DFT results

- MgO (magnesium oxide), (Sc_Mg + F_O) complex, charge 0, spin 1, about Cs symmetry, nucleus: Mg with 5 O at 2.03 to 2.14 Å, 2.93 Å from the atom with the most spin, mean of 2 alike: DD-PBE0 on HSE06 geometries (remark: the ground state is unsure) magnesium-25 quadrupole coupling constant eQV_zz/h -3.63 MHz, ∫(ρ↑ − ρ↓) dV over the atom's Voronoi cell 0.189 electrons